Fm-3m NaCl(100) on P4/nmm Bi2OS2(001) / r2SCAN+rVV10 with HSE06 band edges / valence band offset E_v(NaCl) − E_v(Bi2OS2) -2.32 eV / conduction band offset E_c(NaCl) − E_c(Bi2OS2) 3.43 eV
SrTiN2(001) (P4/nmm)/InVO4(011) (Cmcm) interface / r2SCAN+rVV10 with HSE06 band edges / valence band offset E_v(SrTiN2) − E_v(InVO4) 2.22 eV / conduction band offset E_c(SrTiN2) − E_c(InVO4) -0.509 eV
TlCl(110) (Pm-3m)/Si(110) (Fd-3m) interface, fit 2 / r2SCAN+rVV10 with HSE06 band edges / valence band offset E_v(TlCl) − E_v(Si) -1.35 eV / conduction band offset E_c(TlCl) − E_c(Si) -0.202 eV
P-3m1 CaMg2N2(0001) on R-3c Al2O3(0001) / r2SCAN+rVV10 with HSE06 band edges / valence band offset E_v(CaMg2N2) − E_v(Al2O3) 4.41 eV / conduction band offset E_c(CaMg2N2) − E_c(Al2O3) -0.478 eV
RbAgO(110) (I4/mmm)/Si(110) (Fd-3m) interface / r2SCAN+rVV10 with HSE06 band edges / valence band offset E_v(RbAgO) − E_v(Si) -1.36 eV / conduction band offset E_c(RbAgO) − E_c(Si) 0.402 eV
Ba2Bi2O5(100) (P2_1/c)/CaCrO4(100) (I4_1/amd) interface / r2SCAN+rVV10 with HSE06 band edges / valence band offset E_v(Ba2Bi2O5) − E_v(CaCrO4) 2.51 eV / conduction band offset E_c(Ba2Bi2O5) − E_c(CaCrO4) 1.67 eV
Sr2NBr(0001) (R-3m)/Ge(100) (Fd-3m) interface, fit 2 / r2SCAN+rVV10 with HSE06 band edges / valence band offset E_v(Sr2NBr) − E_v(Ge) -1.50 eV / conduction band offset E_c(Sr2NBr) − E_c(Ge) 0.712 eV
AgIn5Se8(001) (P-42m)/InP(100) (F-43m) interface / r2SCAN+rVV10 with HSE06 band edges / valence band offset E_v(AgIn5Se8) − E_v(InP) -1.33 eV / conduction band offset E_c(AgIn5Se8) − E_c(InP) -1.53 eV
AlGaN2(100) (Pmc2_1) [wurtzite (11-20)]/AlP(110) (F-43m) interface / r2SCAN+rVV10 with HSE06 band edges / valence band offset E_v(AlGaN2) − E_v(AlP) -1.45 eV / conduction band offset E_c(AlGaN2) − E_c(AlP) 0.671 eV
Fm-3m CdO(100) on P3221 SiO2(01-11) / r2SCAN+rVV10 with HSE06 band edges / valence band offset E_v(CdO) − E_v(SiO2) 1.92 eV / conduction band offset E_c(CdO) − E_c(SiO2) -5.07 eV
BiTaO4(010) (Pnna)/AlN(11-20) (P6_3mc) interface / r2SCAN+rVV10 with HSE06 band edges / valence band offset E_v(BiTaO4) − E_v(AlN) -1.35 eV / conduction band offset E_c(BiTaO4) − E_c(AlN) -2.79 eV
RbLaO2(10-14) (R-3m)/HfO2(100) (P4_2/nmc) interface, fit 2 / r2SCAN+rVV10 with HSE06 band edges / valence band offset E_v(RbLaO2) − E_v(HfO2) -0.122 eV / conduction band offset E_c(RbLaO2) − E_c(HfO2) -1.68 eV
Ba4Sb2O(001) (I4/mmm)/Ge2ON2(110) (Cmc2_1) interface / r2SCAN+rVV10 with HSE06 band edges / valence band offset E_v(Ba4Sb2O) − E_v(Ge2ON2) 3.52 eV / conduction band offset E_c(Ba4Sb2O) − E_c(Ge2ON2) 0.0166 eV
ZrO2(110) (Fm-3m)/SiSe2(010) (Ibam) interface / r2SCAN+rVV10 with HSE06 band edges / valence band offset E_v(ZrO2) − E_v(SiSe2) 0.231 eV / conduction band offset E_c(ZrO2) − E_c(SiSe2) 2.57 eV
AlTaO4(001) (Pbcn)/ThCl4(101) (I4_1/amd) interface / r2SCAN+rVV10 with HSE06 band edges / valence band offset E_v(AlTaO4) − E_v(ThCl4) -1.01 eV / conduction band offset E_c(AlTaO4) − E_c(ThCl4) -1.10 eV
Bi2Sn2O7(110) (Fd-3m)/CuGaS2(110) (I-42d) interface / r2SCAN+rVV10 with HSE06 band edges / valence band offset E_v(Bi2Sn2O7) − E_v(CuGaS2) -1.92 eV / conduction band offset E_c(Bi2Sn2O7) − E_c(CuGaS2) -0.594 eV
CdS(0001)A (P6_3mc)/Ca2PI(0001) (R-3m) interface / r2SCAN+rVV10 with HSE06 band edges / valence band offset E_v(CdS) − E_v(Ca2PI) -1.88 eV / conduction band offset E_c(CdS) − E_c(Ca2PI) -2.01 eV
AgBr(100) (Fm-3m)/BaHfN2(001) (P4/nmm) interface / r2SCAN+rVV10 with HSE06 band edges / valence band offset E_v(AgBr) − E_v(BaHfN2) 0.650 eV / conduction band offset E_c(AgBr) − E_c(BaHfN2) 0.452 eV
Ca3AsN(100) (Pnma)/Ca3GeO(121) (Imma) interface / r2SCAN+rVV10 with HSE06 band edges / valence band offset E_v(Ca3AsN) − E_v(Ca3GeO) -0.920 eV / conduction band offset E_c(Ca3AsN) − E_c(Ca3GeO) 0.101 eV
P21 HfZrO4(001) [ferroelectric hafnia (100)] on Ia-3 Lu2O3(100) / r2SCAN+rVV10 with HSE06 band edges / valence band offset E_v(HfZrO4) − E_v(Lu2O3) -0.777 eV / conduction band offset E_c(HfZrO4) − E_c(Lu2O3) -0.773 eV
BaO(100) (Fm-3m)/SrTiO3(100) (Pm-3m) interface / r2SCAN+rVV10 with HSE06 band edges / valence band offset E_v(BaO) − E_v(SrTiO3) 0.212 eV / conduction band offset E_c(BaO) − E_c(SrTiO3) 0.104 eV
Ba3Nb2O8(0001) (R-3m)/SrCO3(001) (Pnma) interface / r2SCAN+rVV10 with HSE06 band edges / valence band offset E_v(Ba3Nb2O8) − E_v(SrCO3) 0.0465 eV / conduction band offset E_c(Ba3Nb2O8) − E_c(SrCO3) -0.166 eV
P21/m TiS3(001) on Fddd Ag2SO4(111) / r2SCAN+rVV10 with HSE06 band edges / valence band offset E_v(TiS3) − E_v(Ag2SO4) 0.415 eV / conduction band offset E_c(TiS3) − E_c(Ag2SO4) -1.66 eV
Bi2TeO6(111) (Cmce)/BN(0001) (P6_3/mmc) interface / r2SCAN+rVV10 with HSE06 band edges / valence band offset E_v(Bi2TeO6) − E_v(BN) -0.344 eV / conduction band offset E_c(Bi2TeO6) − E_c(BN) -2.90 eV
P(010) (Cmce)/SnO2(100) (P4_2/mnm) interface / r2SCAN+rVV10 with HSE06 band edges / valence band offset E_v(P) − E_v(SnO2) 3.12 eV / conduction band offset E_c(P) − E_c(SnO2) 0.665 eV
La2O3(01-11) (P-3m1)/Cs2O(0001) (R-3m) interface / r2SCAN+rVV10 with HSE06 band edges / valence band offset E_v(La2O3) − E_v(Cs2O) -3.43 eV / conduction band offset E_c(La2O3) − E_c(Cs2O) -0.428 eV
AgScO2(01-12) (R-3m)/MgI2(01-11) (P-3m1) interface, fit 3 / r2SCAN+rVV10 with HSE06 band edges / valence band offset E_v(AgScO2) − E_v(MgI2) -0.155 eV / conduction band offset E_c(AgScO2) − E_c(MgI2) -0.772 eV
Ag3AsSe3(11-20) (R3c)/NaN3(01-12) (R-3m) interface / r2SCAN+rVV10 with HSE06 band edges / valence band offset E_v(Ag3AsSe3) − E_v(NaN3) 1.65 eV / conduction band offset E_c(Ag3AsSe3) − E_c(NaN3) -2.24 eV
P21/m Y2S3(10-1) on P-3m1 CaMg2Sb2(0001) / r2SCAN+rVV10 with HSE06 band edges / valence band offset E_v(Y2S3) − E_v(CaMg2Sb2) -1.49 eV / conduction band offset E_c(Y2S3) − E_c(CaMg2Sb2) -0.327 eV
Cc Cu2GeS3(010) on Pm-3m BaZrO3(110), fit 2 / r2SCAN+rVV10 with HSE06 band edges / valence band offset E_v(Cu2GeS3) − E_v(BaZrO3) 1.78 eV / conduction band offset E_c(Cu2GeS3) − E_c(BaZrO3) -1.67 eV
AgCuS(010) (Cmcm)/BaSnO3(100) (Pm-3m) interface / r2SCAN+rVV10 with HSE06 band edges / valence band offset E_v(AgCuS) − E_v(BaSnO3) 1.64 eV / conduction band offset E_c(AgCuS) − E_c(BaSnO3) 0.180 eV
BaZrN2(001) (P4/nmm)/Pr2O3(100) (Ia-3) interface / r2SCAN+rVV10 with HSE06 band edges (remark: 4f levels left out) / valence band offset E_v(BaZrN2) − E_v(Pr2O3) 2.40 eV / conduction band offset E_c(BaZrN2) − E_c(Pr2O3) -0.656 eV